crystal & space group & case & theory & frequency at 50% cumulative lattice thermal conductivity [cm^-1] & frequency at 90% cumulative lattice thermal conductivity [cm^-1] \\
\hline
Ca3Ir(CN)3 & #176 & absolute temperature 300 K & r2SCAN & 45 & 162 \\
Zn3GaRhO6 & R3m & at 300 K & r2SCAN & 88 & 199 \\
Pr3WO6(BO3) & #173 & absolute temperature 300 K & r2SCAN & 46 & 133 \\
Cs2PtCl4 & #123 & absolute temperature 300 K & r2SCAN+rVV10 & 22 & 49 \\
GdBi2AuO6 & P2/m & at 600 K & r2SCAN & 44 & 218 \\
β-ReCl4 & - & absolute temperature 300 K & r2SCAN+rVV10 & 32 & 61 \\
OsSbS & #14 & absolute temperature 300 K & r2SCAN & 74 & 135 \\
MgGeN2 & #122 & absolute temperature 300 K & r2SCAN & 96 & 241 \\
BaCa2Y6O12 & P-6 & at 300 K & r2SCAN & 72 & 206 \\
La4FeGa3O12 & #2 & absolute temperature 600 K & r2SCAN+U & 58 & 327 \\
La3BiO3 & C2/m & at 300 K & r2SCAN & 38 & 119 \\
Y3AuO6 & #2 & absolute temperature 600 K & r2SCAN & 56 & 203 \\
Cs3Er2Br9 & #167 & absolute temperature 300 K & r2SCAN+rVV10 & 22 & 90 \\
PrSbO4 & P21/c & at 600 K & r2SCAN & 59 & 292 \\
RbC4O2N2H3S & #12 & absolute temperature 300 K & r2SCAN & 56 & 485 \\
CaTi2O4 & #63 & absolute temperature 600 K & r2SCAN+U & 106 & 305 \\
Mn2Pd3O8 & #12 & absolute temperature 600 K & r2SCAN+U & 64 & 159 \\
NaV(SO4)2 & C2/m & at 300 K & r2SCAN+U & 88 & 361 \\
AgCdInS3 & #8 & absolute temperature 300 K & r2SCAN+rVV10 & 35 & 108 \\
Mg2Mn3O8 & #12 & absolute temperature 300 K & r2SCAN+U & 97 & 222 \\
ferroelectric LiTaO3 & R3c & at 300 K & r2SCAN & 80 & 162 \\
ZnInGaSe4 & I-4 & at 300 K & r2SCAN+rVV10 & 37 & 75 \\
CsW3Br3Cl4 & #163 & absolute temperature 300 K & r2SCAN+U+rVV10 & 14 & 33 \\
ErVO4 & #141 & absolute temperature 300 K & r2SCAN & 65 & 184 \\